Simulation summary

* ScZnSi (space group Pnma, orthorhombic): r²SCAN (remark: metallic, and in good metals electrons carry most of the heat) Pugh's ductility index (B/G) 1.57, longitudinal wave speed c$_{L}$ 6.38 km s⁻¹, shear sound velocity 3.74 km s⁻¹, average speed of sound 4.15 km s⁻¹, Θ$_{D}$ 485 K, glass limit of κ$_{lat}$ 1.2 W/mK
* MgNb$_{2}$Ni$_{9}$ (space group P4/mmm, tetragonal): r²SCAN (remark: metallic, and in good metals electrons carry most of the heat) Pugh's ductility index (B/G) 2.03, longitudinal wave speed c$_{L}$ 6.17 km s⁻¹, shear sound velocity 3.36 km s⁻¹, average speed of sound 3.75 km s⁻¹, Θ$_{D}$ 489 K, glass limit of κ$_{lat}$ 1.4 W/mK
* Dy$_{3}$Ni$_{6}$Si$_{2}$ (space group Im$\bar{3}$m, cubic): r²SCAN (remark: metallic, and in good metals electrons carry most of the heat) Pugh's ductility index (B/G) 1.74, longitudinal wave speed c$_{L}$ 5.05 km s⁻¹, shear sound velocity 2.88 km s⁻¹, average speed of sound 3.20 km s⁻¹, Θ$_{D}$ 386 K, glass limit of κ$_{lat}$ 0.99 W/mK
* La$_{4}$PdPt$_{2}$ (space group C2/m, monoclinic): r²SCAN (remark: metallic, and in good metals electrons carry most of the heat) Pugh's ductility index (B/G) 3.07, longitudinal wave speed c$_{L}$ 2.92 km s⁻¹, shear sound velocity 1.39 km s⁻¹, average speed of sound 1.56 km s⁻¹, Θ$_{D}$ 150 K, glass limit of κ$_{lat}$ 0.33 W/mK
* KBiP2Se6 (space group P21): r2SCAN+rVV10 Pugh's ductility index (B/G) 1.88, longitudinal wave speed c$_{L}$ 2.75 km s⁻¹, shear sound velocity 1.53 km s⁻¹, average speed of sound 1.71 km s⁻¹, Θ$_{D}$ 170 K, glass limit of κ$_{lat}$ 0.36 W/mK
* CeRh$_{2}$B$_{2}$C (space group I4/mmm, tetragonal): r²SCAN (remark: metallic, and in good metals electrons carry most of the heat) Pugh's ductility index (B/G) 3.25, longitudinal wave speed c$_{L}$ 5.89 km s⁻¹, shear sound velocity 2.75 km s⁻¹, average speed of sound 3.10 km s⁻¹, Θ$_{D}$ 397 K, glass limit of κ$_{lat}$ 1.2 W/mK
* Ba$_{5}$SiO$_{4}$Cl$_{6}$ (space group C2/c, monoclinic): r²SCAN Pugh's ductility index (B/G) 2.07, longitudinal wave speed c$_{L}$ 3.83 km s⁻¹, shear sound velocity 2.08 km s⁻¹, average speed of sound 2.32 km s⁻¹, Θ$_{D}$ 236 K, glass limit of κ$_{lat}$ 0.52 W/mK
* BaCoGa3 (space group Pm-3m): r²SCAN (remark: metallic, and in good metals electrons carry most of the heat) Pugh's ductility index (B/G) 1.45, longitudinal wave speed c$_{L}$ 4.53 km s⁻¹, shear sound velocity 2.71 km s⁻¹, average speed of sound 3.00 km s⁻¹, Θ$_{D}$ 327 K, glass limit of κ$_{lat}$ 0.74 W/mK